formula  symmetry  system  theory  remark  result
N_O in amorphous In-Ga-Zn-O (In:Ga:Zn = 1:1:4)  -  O site with d(O–Ga) = 1.83 Å, d(O–Zn) = 1.98 Å, d(O–In) = 2.05 Å in the defect-free cell  HSE06 (relaxed in HSE06)  a learned potential made the glass; not checked against measurements, and a related check on crystals missed; one site in one model  charge-state transition level (+/0) under the CBM 0.61 eV; charge-state transition level (0/-) under the CBM 0.48 eV; charge-state transition level (+/-) referenced to the VBM 1.77 eV; charge-state transition level (+/0) referenced to the VBM 1.71 eV; charge-state transition level (0/-) referenced to the VBM 1.84 eV
Si dangling bond (backed by three C) with N in place of the Si near the interface of Al2O3 on 4H-SiC(0001)  -  interface 1 (Al2O3 on the silicon face, (0001), of 4H-SiC), 0.9 Å into the 4H-SiC  HSE  one site in one model  integrated spin density in charge state -1 1 μ_B; minimum bond length at the N atom (N–C bond), charge state -1 1.502 Å; IAO partial charge on N (charge state -1) -0.30 e; max. Hirshfeld spin per atom (N, q = -1) 0.54 μ_B
the reaction Co(C2H5)Cl* → Co(C2H4)Cl* + H* on Co(0001)  -  -  r2SCAN+rVV10//rev-vdW-DF2  the same calculation in rev-vdW-DF2 missed its lab check  reaction barrier measured from the adsorbed reactant 0.56 eV
Li/Ti co-substituted AlN in the layered hexagonal phase, kept flat, with cation-site fractions of 4.17% and 8.33%, respectively  -  fully relaxed Al42Ti4Li2N48 supercell, one special quasi-random structure  GGA-PBEsol  not checked against measurements  a lattice parameter 3.324 Å; c-axis lattice constant 4.144 Å
the reaction RhH(CO)2* + H* → Rh(CO)2* + H2* on Al/Rh-terminated RhAl(110)  -  -  rev-vdW-DF2  this method puts whole depositions too far uphill  reaction energy at infinite separation of the adsorbed species 0.03 eV
an isolated pair of neutral C and Pt atoms  -  lowest electronic state found, classical scattering by the repulsive part of the potential, by centre-of-mass energy  scalar-relativistic PBE0  not checked against measurements  cross section for momentum transfer at an energy of 100 eV 2.57 Å²; cross section for momentum transfer at an energy of 300 eV 1.62 Å²; cross section for momentum transfer at an energy of 1000 eV 0.825 Å²; cross section for momentum transfer at an energy of 3000 eV 0.386 Å²
amorphous In-Ga oxide (In:Ga = 1:2)  -  Ga atom (bonded to 5 O; 3.80 Å from the defect) at an O vacancy holding one H (charge -1; as H on metal; the missing O was bonded to 4 Ga; nearest metals Ga at 1.7 Å, Ga at 2.0 Å, Ga at 2.2 Å, Ga at 2.2 Å and Ga at 3.3 Å)  r²SCAN  such values missed their lab check; a learned potential made the glass; it may ionize in a larger cell; metals trap two of the electrons, and in HSE06 such forms are almost never as stable as charge +1  C_Q(⁷¹Ga) -12.0 MHz; quadrupole asymmetry parameter η 0.84
SiClF2* → SiClF* + F* on the Si-terminated Mo3Si(110) surface  -  -  optB88-vdW//rev-vdW-DF2  not checked against measurements  reaction energy at infinite separation of the adsorbed species 0.44 eV
corundum (Al2O3)  -  nearest-neighbor Si_Al–V_Al pair, charge -1, spin 1/2, about C1 symmetry, nucleus: Al with 6 O at 1.83 to 1.97 Å, 1.87 Å from the atom with the most spin  HSE  the isotropic part lacks core polarization  principal ²⁷Al hyperfine coupling of smallest magnitude -21.6 MHz; intermediate-magnitude principal value of the ²⁷Al hyperfine tensor -25.0 MHz; principal ²⁷Al hyperfine coupling of largest magnitude -25.8 MHz
3C-SiC (space group F-43m) doped with 1.5×10²¹ cm⁻³ Ga occupying 3.12% of the C sites  -  neutral dopants in a periodic supercell, undoped r2SCAN lattice parameters, without SOC  HSE06 on r2SCAN geometries  not checked against measurements; the valence band edge is ill-defined  calculated mean energy of the second-lowest majority-spin Ga p level in the gap (above the valence band edge) 0.950 eV; calculated bottom of the second-lowest majority-spin Ga p level in the gap (above the valence band edge) 0.950 eV; calculated top of the second-lowest majority-spin Ga p level in the gap (above the valence band edge) 0.950 eV; filling of the second-lowest majority-spin Ga p level in the gap 100 %; share on Ga of the second-lowest majority-spin Ga p level in the gap 28 %
the aqueous cleavage of the Si-C bond of Si(OH)3-CH2SiH3 (a cluster model of SiC or SiCO) by water  -  1 further explicit water, in pure water, direct path with no adduct  LC-ωPBE-D3(BJ)/SMD//B3LYP-D4  this method missed its lab check; the change with temperature is unreliable  log10 of the reaction rate per bond in 1/s from the Eyring equation for pure water at 80 °C -18.1; log10 of the reaction rate per bond in 1/s from the Eyring equation for pure water at 160 °C -13.7
HF2⁻ attack on SiH(SiH3)2–Br (molecular model of silicon after a halogen etch) in water with rupture of the Si–Br bond  -  with 3 extra explicit water molecules and 1 M etchant, via an associative route  ωB97M-V/SMD//B3LYP-D4  this method missed its lab check; the change with temperature is unreliable  activation free energy at 80 °C (largest rise from the reactants or any earlier minimum) 68.0 kJ mol⁻¹; log₁₀(k_TST/s⁻¹) per bond (80 °C, [etchant] = 1 M) 2.8
Cl on O's site in amorphous In-Ga-Zn oxide (In:Ga:Zn = 3:2:1)  -  at an O site originally bonded to Ga at 1.86 Å, Ga at 1.95 Å, In at 2.15 Å, Fermi level at the conduction band minimum, against ½Cl2 and ½O2  HSE  a learned potential made the glass; not checked against measurements; one site in one model; includes a lasting rearrangement of the glass  charged-state formation energy (q = +1) 1.10 eV; charged-state formation energy (q = -1) 3.49 eV
clean a-InGaZnO4 surface  -  etch step *ZnBr + HBr(g) → *ZnBr-Br + H (on 1 O) (HBr splitting its H-Br bond; once the site has reacted with 1 HBr), at a site with one Zn that starts bonded to O at 1.95, O at 2.03, O at 2.04 and Br at 2.41 Å, 1.16 nm² cell  r2SCAN+rVV10  one patch of a glass that a learned potential made  zero-point contribution to the activation barrier measured from the adsorbed reactant -0.04 eV; vibrational zero-point correction to the saddle-point energy relative to the infinitely separated reactants -0.01 eV; zero-point energy correction to the adsorption energy prior to reaction 0.04 eV; vibrational zero-point correction to the product energy with respect to the infinitely separated reactants 0.13 eV
bare Cu(111) slab  -  (cyclopentadienyl)tris(dimethylamido)hafnium adsorbed on a full inhibitor layer of methanethiol (bound by MeSH → CH3S* + ½ H2; 6.1 per nm²), in-plane cell area 1.48 nm²  transition-state theory on optB88-vdW//r2SCAN+rVV10  not checked against measurements; with estimated vibrations  Ea(molecular desorption, 250 °C) in the Arrhenius rate law 0.81 eV; log10 k_des (k_des in s⁻¹) for desorption of the intact molecule at 150 °C 9.4; log10 k_des (k_des in s⁻¹) for desorption of the intact molecule at 250 °C 11.3; log10 k_des (k_des in s⁻¹) for desorption of the intact molecule at 350 °C 12.5
In-substituted wurtzite AlN (8.33% of all cation sites) with substitution limited to every second c-plane cation layer  -  zero stress, Al44In4N48 supercell, homogeneous polarization switching via the layered hexagonal phase  LDA  the same calculation in r2SCAN+rVV10 missed its lab check; real films switch at far lower fields  intrinsic Ec from the steepest slope of the path (forward) 31.9 MV/cm; intrinsic coercive field for backward switching, from the steepest slope of the energy path 32.1 MV/cm
bare Mo(110) slab  -  reaction MoO2Cl2 → MoO2Cl* + Cl* at a full inhibitor layer of hexanethiol (bound by HexSH → C6H13* + S* + ½ H2; 2.6 per nm²), less one molecule per cell,, A = 1.54 nm², P = 10 Pa  transition-state theory on r2SCAN+rVV10  not checked against measurements; an upper limit; with estimated vibrations  log10 of the reaction probability per surface collision at 400 °C 0.0
NH3 adsorbed on GaN(0001), Cl-terminated at θ = 3/4 with respect to top Ga  -  non-dissociative adsorption, θ = 0.95 nm⁻²  HSE06-D3//r2SCAN+rVV10  not checked against measurements; distant slab atoms move, so it may depend on the cell's size; the slab has an unscreened polarization field; at best metastable, as a reacted form is lower in r2SCAN+rVV10  adsorption energy E_ads (negative = exothermic) -1.48 eV
gas-phase dissociative electron attachment e⁻ + Si(OH)3(OMe) → Si(OH)2(OMe) + OH⁻  -  -  B2GP-PLYP-D3(BJ)//ωB97X-D3(BJ)  not checked against measurements  Eth (thermochemical, 0 K) 4.08 eV
isolated N⁰–Ba⁰ atom pair  -  lowest electronic state found, relative to the separated-atom limit  scalar-relativistic PBE0  not checked against measurements  potential energy of interaction with the atoms 1.1 Å apart 37.99 eV; potential energy of interaction with the atoms 1.2 Å apart 21.37 eV; potential energy of interaction with the atoms 1.3 Å apart 11.27 eV; potential energy of interaction with the atoms 1.4 Å apart 5.223 eV; potential energy of interaction with the atoms 1.5 Å apart 1.628 eV; potential energy of interaction with the atoms 1.6 Å apart -0.501 eV
ZrSiO4  I4_1/amd  nearest-neighbor V_O–H_i pair, energetically preferred configuration in each charge state  HSE  not checked against measurements  defect relaxation volume in charge state -1 at EF = E_VBM -1.0 Å3; relaxation volume in charge state -1 with the Fermi level at the conduction band minimum -5.4 Å3; dE_f/dε_∥ ((001) biaxial strain, tension positive, charge state -1, EF = E_VBM) 66 meV/%; strain sensitivity of the defect formation energy under [100] uniaxial tensile stress, signed minimum over orientations (q = -1, Fermi level at VBM) -22 meV/%; max. dE_f/dε over orientations (uniaxial stress ∥ [100], tensile ε > 0, q = -1, EF = E_VBM) 84 meV/%
CaZnSi  P63/mmc  r2SCAN structure  r2SCAN + Boltzmann transport with a constant relaxation time  this method missed its lab check on Hall coefficients for a constant mean free path; the mean Hall coefficient's sign depends on the scattering that is assumed  low-field Hall coefficient R0 for H ∥ a at T = 295 K 25.7 ×10⁻¹⁰ m³/C; low-field ordinary Hall coefficient RH at 295 K for B ∥ c 177 ×10⁻¹⁰ m³/C; directionally averaged low-field Hall coefficient R0 at T = 295 K 76.0 ×10⁻¹⁰ m³/C
gaseous MoCl3Br2  -  name: dibromotrichloromolybdenum  r2SCAN-D4//ωB97X-D3(BJ)  not checked against measurements  vertical ionization potential 8.68 eV; EA_vert 3.38 eV; EA_adiab 3.96 eV; first VDE of the corresponding monoanion 3.91 eV
amorphous InGaZnO_x (In/Ga/Zn molar ratio 1/3/2)  -  O atom (neighbours Ga at 1.83 Å (which has 3 O), Zn at 1.89 Å (4 O), Zn at 2.08 Å (4 O); 2.8 Å from the defect) at an O vacancy holding two H (charge 0; as two H on metals; the missing O was bonded to 2 Ga and 1 Zn; nearest metals Ga at 1.7 Å, Zn at 2.0 Å, Ga at 2.0 Å, Ga at 3.1 Å and In at 3.4 Å)  LAK ΔSCF on r2SCAN geometries  not checked against measurements; a learned potential made the glass  ΔBE(O 1s) relative to the O mean in the defect-free film -0.26 eV
boron-doped wurtzite Al0.75Sc0.25N (2.08% of cation sites)  -  zero stress, single Al35Sc12BN48 SQS, monodomain state  LDA  not checked against measurements  elastic constant C11 329 GPa; elastic constant C12 159 GPa; elastic constant C13 138 GPa; elastic constant C33 230 GPa; elastic constant C44 105 GPa
the reactant complex of the gas-phase insertion BBr3 + SiH2 → BBr2SiH2Br  -  singlet  PBE0-D3(BJ)//ωB97X-D3(BJ)  not checked against measurements  enthalpy minus the summed enthalpies of the isolated reactants, all at 298 K -112.1 kJ mol⁻¹
anatase TiO2  I41/amd  N on O's site, charge +2, spin 1/2, about Cs symmetry, nucleus: Ti with 5 O at 1.84 to 1.96 Å and 1 N at 2.08 Å, 2.08 Å from the atom with the most spin  r2SCAN on HSE06 geometries  this charge is never the stable one  nuclear quadrupole coupling constant CQ of ⁴⁷Ti 34.5 MHz; spin density integrated over the atom's Voronoi cell -0.008 electrons
α-cristobalite SiO2(101) with 4.9 single silanols per nm²  -  O atom (in C4H11O3Si; bonded to H and Si; accepting an H bond from O) of the adsorbed product of the step O-Si(OEt)3* + H2O → O-Si(OH)(OEt)2* + EtOH (earlier: Si(OEt)4 binds at O-H and loses OEt as EtOH), coverage 0.61 per nm²  r2SCAN+rVV10  the product may have lower forms  r(O-H) 0.96 Å; r(O-Si) 1.64 Å; length of the hydrogen bond accepted from oxygen, measured between H and the acceptor 1.69 Å; z − z(top heavy atom of the adsorbate-free surface) 1.1 Å
amorphous Si3N4 surface with 4.3 NH2 nm⁻² and 4.3 NH nm⁻²  -  inhibitor layer of acetic acid (bound by AcOH + NH2* → C2H3O2* + NH3), in-plane cell area 1.16 nm²  rev-vdW-DF2//r2SCAN+rVV10  r2SCAN+rVV10 missed its lab check on layers' densities and losses; one patch of a glass that a learned potential made; the slab has a lower form  ΔE_rxn per added molecule, 0 → 0.9 nm⁻² -0.68 eV; ΔE_rxn per added molecule, 0.9 → 1.7 nm⁻² -0.52 eV; ΔE_rxn per added molecule, 1.7 → 2.6 nm⁻² -0.45 eV; ΔE_rxn per added molecule, 2.6 → 3.4 nm⁻² -0.46 eV; ΔE_rxn per added molecule, 3.4 → 4.3 nm⁻² -0.35 eV
the reaction CH2C(CH)CH2* → CH2C(C)CH2* + H* on Ru(10-15)  -  -  non-spin-polarized r2SCAN+rVV10//rev-vdW-DF2  the same calculation in rev-vdW-DF2 missed its lab check; these minima needn't be the lowest  forward activation energy from the local minimum immediately preceding the transition state 0.023 eV; ETS − E(local minimum just after the TS) 0.796 eV
m-HfO2  -  nearest-neighbor C_O–S_O pair, charge state +4, 3-fold coordinated O site, C1 symmetry  r²SCAN  -  average distance between the defect C atom and 2 neighboring O atoms 1.319 Å; net spin magnetic moment 0 μ_B
ZrB2  P6/mmm  Ru_i migration  r²SCAN  not checked against measurements  activation energy for migration within the (001) plane 2.42 eV; activation energy for migration in three dimensions 2.93 eV; E_int − E_min, with E_int for the true interstitial and E_min for the lowest-energy form, on a host site 1.80 eV; activation energy for migration as a true interstitial, with no stop on a host atom's site 0.62 eV